Q: What does PBEsol give for HfTi3Sn2C6 [P3m1]?
A: The bulk modulus is 156 GPa.

Q: What does PBEsol give for ordered Ta0.5Nb0.5N [Pmm2]?
A: The bulk modulus is 350 GPa.

Task: estimate the LDA result for Be2TeSe [Cmmm].
Answer: bulk modulus 66 GPa

Task: estimate the PET-OMat-S (machine-learned potential) result for PtCu4 [I4/m].
Answer: bulk modulus 162 GPa

Q: What does PET-OMat-S (machine-learned potential) give for ordered In0.2Ga0.4Al0.4As [R3m]?
A: The bulk modulus is 59 GPa.

Q: What does PET-MAD-S 1.6+D3(BJ) (machine-learned potential) give for Ag2CdGeSe3S [Cm]?
A: The bulk modulus is 51 GPa.

Q: What does PET-OMat-S (machine-learned potential) give for Ga2 Pt1 Ru1 [P4/mmm]?
A: The bulk modulus is 182 GPa.

Task: estimate the PET-OMAD-S (machine-learned potential) result for Ti3InAl2 [P4/mmm].
Answer: bulk modulus 107 GPa